Simulation summary

crystal & system & functional & remark & result \\
\hline
Ni(tmeda)(C2H5)Cl adsorbed on Al/Ni-terminated NiAl(110) & tmeda: tetramethylethylenediamine & r2SCAN+rVV10//rev-vdW-DF2 & the same calculation in rev-vdW-DF2 missed its lab check & E_form (ref. Ni(s), CH4(g), NH3(g), HCl(g), H2(g)) 6.50 eV \\
NH3* + O* → NH2* + OH* on TiN(100) (N/Ti termination) & - & rev-vdW-DF2 & this method missed its lab check; a lower minimum lies just before the saddle; no saddle was found on the path; the top lies below the separated reactants or products & activation energy along the proposed path, from separately adsorbed reactants 0.06 eV \\